DFT results

At the r2SCAN level, Rh₂SrGe (space group Cmcm) shows a N(E_F) of 0.22 per eV per atom.
At the r2SCAN level, Eu₃Sb₅O₁₂ (space group I4̄3m) shows a B_0 of 65 GPa.
At the r2SCAN level, Sc₂BiSbO₈ (space group Cmmm) shows a shear modulus μ of 89.0 GPa, a Young's modulus of 229 GPa, a Poisson coefficient of 0.29, a ρ_calc of 6.15 g/cm³, a bulk modulus of elasticity of 174 GPa and a universal anisotropy index (5G_V/G_R + K_V/K_R − 6) of 1.8.
According to r2SCAN+rVV10, PrRbSiTe₄ (space group P2₁/m) has a density-of-states mass of conduction electrons of 1.1 m₀, a N_c at 300 K of 2.9e+19 cm^-3, an energy of the next conduction band above the lowest one of 0.28 eV, a m_h of 0.60 m₀, a hole DOS effective mass of 1.0 m₀ and a valence band effective density of states N_v at 300 K of 2.6e+19 cm^-3.